Sr3GaP3 (Cmce), holes
functional: r2SCAN with spin–orbit coupling
remark: The undoped crystal's own electrons and holes change the coefficient by 10 μV/K or more up to 10¹⁸ per cm³ at 900 K, and the second set's often at heavier doping and lower temperature too. Those values hang on the gap, and on giving electrons and holes the same relaxation time. r2SCAN usually makes a gap too narrow. HSE06 gives these bands a gap of 1.37 eV
S (900 K, doping 1e+18 cm⁻³): 568 μV/K
S (900 K, doping 1e+19 cm⁻³): 512 μV/K
S (900 K, doping 1e+20 cm⁻³): 320 μV/K
S (900 K, doping 1e+21 cm⁻³): 151 μV/K

triclinic Bi₄Ta₂O₁₁ (P-1), free carriers (electrons)
functional: HSE06 with spin–orbit coupling
S (900 K, doping 1e+18 cm⁻³): -751 μV/K
S (900 K, doping 1e+19 cm⁻³): -552 μV/K
S (900 K, doping 1e+20 cm⁻³): -354 μV/K
S (900 K, doping 1e+21 cm⁻³): -161 μV/K

rhombohedral Al₂CO (R-3m), mobile holes (h⁺)
functional: HSE06 with spin–orbit coupling
S (900 K, doping 1e+18 cm⁻³): 703 μV/K
S (900 K, doping 1e+19 cm⁻³): 505 μV/K
S (900 K, doping 1e+20 cm⁻³): 306 μV/K
S (900 K, doping 1e+21 cm⁻³): 112 μV/K

rhombohedral TlSmS₂ (R-3m), mobile holes (h⁺)
functional: DFT-HSE06
S (900 K, doping 1e+18 cm⁻³): 508 μV/K
S (900 K, doping 1e+19 cm⁻³): 313 μV/K
S (900 K, doping 1e+20 cm⁻³): 140 μV/K

cubic Ni₃Ga₇ (Im-3m), mobile holes (h⁺)
functional: r2SCAN with spin–orbit coupling
remark: The undoped crystal's own electrons and holes change the coefficient by 10 μV/K or more up to 10²¹ per cm³ at 300 K, up to 10²¹ at 600 K and up to 10²¹ at 900 K, and the second set's often at heavier doping and lower temperature too. Those values, of which some even have their sign reversed, hang on the overlap, and on giving electrons and holes the same relaxation time. HSE06 gives these bands no gap
S (900 K, doping 1e+18 cm⁻³): -10 μV/K
S (900 K, doping 1e+19 cm⁻³): -10 μV/K
S (900 K, doping 1e+20 cm⁻³): -11 μV/K
S (900 K, doping 1e+21 cm⁻³): -13 μV/K

zincite (ZnO), mobile holes (h⁺)
functional: HSE06 with spin–orbit coupling
S (900 K, doping 1e+19 cm⁻³): 600 μV/K
S (900 K, doping 1e+20 cm⁻³): 402 μV/K

orthorhombic Cs₂AgNbS₄ (Fddd), free carriers (electrons)
functional: HSE06 with spin–orbit coupling
S (900 K, doping 1e+18 cm⁻³): -786 μV/K
S (900 K, doping 1e+19 cm⁻³): -588 μV/K
S (900 K, doping 1e+20 cm⁻³): -390 μV/K
S (900 K, doping 1e+21 cm⁻³): -194 μV/K

CaSn4Te5 (Immm), electrons
functional: HSE06 with spin–orbit coupling
S (900 K, doping 1e+18 cm⁻³): -38 μV/K
S (900 K, doping 1e+19 cm⁻³): -344 μV/K
S (900 K, doping 1e+20 cm⁻³): -223 μV/K
S (900 K, doping 1e+21 cm⁻³): -120 μV/K